Computed values

[rev-vdW-DF2] CH2CNC adsorbed on Ru(0001) precovered with 7.9 CH per nm², 1.02 nm² cell (remark: the layer rearranges into a lower form than its reference): nearest-neighbour C_ads–Ru_surf distance = 1.98 Å, nearest-neighbour N_ads–Ru_surf distance = 2.21 Å, maximum C-N bond length within the adsorbate = 1.40 Å, C-C bond length of the adsorbed species = 1.44 Å, maximum C-H bond length within the adsorbate = 1.10 Å